{"compound": "La2GaSbTe6", "space_group": "Cm, #8", "system": "in the unit cell of La2InSbTe6", "method": "r2SCAN+D3(BJ)", "average nearest-neighbor distance [Å]": 2.900, "average distance from the Ga site to its 3 nearest neighbors [Å]": 2.622}
{"compound": "CsKO2Cl", "space_group": "Cm, #8", "method": "r2SCAN", "average distance from the K site to its 7 nearest neighbors [Å]": 2.967}
{"compound": "K3Ag3Sb2", "space_group": "R-3m, #166", "method": "DD-RSH-CAM", "computed band gap [eV]": 2.0}
{"compound": "NiAl2", "space_group": "P21/m", "method": "PBEsol+DMFT", "largest lasting magnetic moment of any d shell in the paramagnetic regime [μ_B]": 0.045, "max. d-shell μ_inst [μ_B]": 0.963, "mass enhancement m*/m": 1.129}
{"compound": "Y4AgIn", "space_group": "P4/mmm", "method": "r2SCAN", "ΔEf [eV per atom]": -0.3}
{"compound": "RbIO3", "space_group": "Pmn2_1, #31", "system": "in the unit cell of CsIO3", "method": "DSH", "strong optical absorption onset E_onset at 10 μm⁻¹ [eV]": 5.686, "reflectivity at 589 nm [%]": 8.566, "n at 589 nm": 1.828, "extinction coefficient κ (λ = 589 nm)": 0.000, "n at 193 nm": 2.515, "extinction coefficient κ (λ = 193 nm)": 0.735}
{"compound": "InAl5P3Sb3", "space_group": "P3m1", "method": "PET-MAD-S 1.6 (machine-learned potential)", "Voigt–Reuss–Hill shear modulus [GPa]": 30.93, "E_Hill [GPa]": 79.35, "elastic stiffness constant C11 [GPa]": 102.1, "elastic stiffness constant C12 [GPa]": 38.32, "elastic stiffness constant C13 [GPa]": 35.72, "elastic stiffness constant C33 [GPa]": 126.2}
{"compound": "WSi3C4", "space_group": "Amm2, #38", "system": "under biaxial strain of -4.5% in the (001) plane, other dimensions fixed", "method": "GFN1-xTB (tight binding)", "minimum optical phonon frequency ω_min at the Γ point (imaginary modes negative) [cm-1]": 117.2}
{"compound": "LiTlTiF6", "space_group": "P312, #149", "method": "PBEsol", "θD from elastic constants [K]": 220.1}
{"compound": "Ba2SrZn", "space_group": "P4/mmm, #123", "method": "HSE06", "remark": "doubtful: it includes the strain energy of another functional's geometry", "ΔEf [eV per atom]": -0.1}
{"compound": "Ba2LaNbO6", "space_group": "C2/m, #12", "system": "uniaxial strain ∥ [010]: +2%", "method": "vdW-DF-C09", "computed band gap [eV]": 3.0}
{"compound": "Sc2InAlN4", "space_group": "P3m1, #156", "system": "external pressure of 4 GPa", "method": "r2SCAN", "remark": "doubtful: the cell's symmetry or starting geometry may have kept it from a lower structure", "relative volume change [%]": -2.515}
{"compound": "RuPt", "space_group": "Pmma, #51", "method": "r2SCAN", "computed band gap [eV]": 0.0}
{"compound": "LiMgH3", "space_group": "R3c, #161", "system": "shear strain of +0.75% between the [11-20] and [1-100] directions", "method": "mBEEF", "computed band gap [eV]": 4.8}
{"compound": "Y2AuCu3", "space_group": "P4mm, #99", "method": "PBEsol", "remark": "without LO-TO splitting", "top zone-centre optical mode [cm-1]": 203}
{"compound": "AgNbSe3", "space_group": "Cmcm, #63", "method": "r2SCAN", "remark": "without LO-TO splitting", "top zone-centre optical mode [cm-1]": 268}
{"compound": "Ni5SiAs", "space_group": "P4/mmm, #123", "system": "uniaxial strain ∥ [001]: +0.5%", "method": "HSE03", "cell volume per atom [Å³/atom]": 12}
{"compound": "Rb4HgP2", "space_group": "R-3m, #166", "method": "GAM", "ΔEf [eV per atom]": -0.1}
{"compound": "NaGeH3", "space_group": "P2_1/m, #11", "method": "SG4", "static relative permittivity": 9}
{"compound": "Ti5Ta", "space_group": "P-62m, #189", "method": "LDA", "mean density of states in a window of roughly ±0.2 eV centred on EF [states/eV per atom]": 1.483}
{"compound": "YLuH4S4Cl2", "space_group": "Pm, #6", "method": "AM05", "remark": "doubtful", "directional harmonic mean hole mass ⟨1/mh*⟩⁻¹ [m₀]": 0.849}
{"compound": "InCdVBr6", "space_group": "P312, #149", "method": "PBEsol", "transverse sound velocity vt of the polycrystalline aggregate [km/s]": 1.246, "θD from elastic constants [K]": 133.1}
{"compound": "CdZn2HgSe3Te", "space_group": "Cm, #8", "method": "PET-OMAD-S (machine-learned potential)", "bulk modulus B [GPa]": 52}
{"compound": "Ba2Ag5BiSe6", "space_group": "C2/m, #12", "method": "PET-MAD-S 1.6+D3(BJ) (machine-learned potential)", "θD from elastic constants [K]": 191.3}
{"compound": "Sc6N3S2O", "space_group": "C2/m, #12", "method": "r2SCAN", "mass per unit volume [g/cm^3]": 4.065, "average nearest-neighbor distance [Å]": 2.282, "a [Å]": 5.760, "b [Å]": 9.955, "lattice parameter c [Å]": 5.896, "β (conventional cell) [deg]": 108.8}
{"compound": "CsNaK2I4", "space_group": "P2/m, #10", "method": "PBEsol", "electron effective mass m* [m₀]": 0.33}
{"compound": "Ga3AlAsBi3", "space_group": "Pmm2, #25", "method": "LDA", "mean density of states in a window of roughly ±0.2 eV centred on EF [states/eV per atom]": 0.061}
{"compound": "In3AlPAs3", "space_group": "R3m, #160", "system": "uniaxial strain ∥ [1-100]: -3%", "method": "r2SCAN", "energy difference ΔE with respect to the unstrained lattice [meV atom⁻¹]": 6.679, "stress along the uniaxial loading direction (positive for tension) [GPa]": -2.663}
{"compound": "VZr2Se6", "space_group": "P-31m", "method": "HSE12s", "remark": "doubtful: the run may have ended in a false, metastable or unconverged electronic or spin state", "mean density of states in a window of roughly ±0.4 eV centred on EF [states/eV per atom]": 0.298, "spin polarization near the Fermi level [%]": 29.03, "maximum local spin moment [μ_B]": 1.886}
{"compound": "Zn5S3SeTe", "space_group": "Imm2", "method": "PBEsol", "remark": "doubtful", "directional harmonic mean hole mass ⟨1/mh*⟩⁻¹ [m₀]": 0.468}
{"compound": "In2AlNSb2", "space_group": "I-4m2", "method": "HSE06", "cell volume per atom [Å³/atom]": 25}
{"compound": "WGeSi", "space_group": "Cmmm, #65", "method": "LDA", "computed band gap [eV]": 0.0}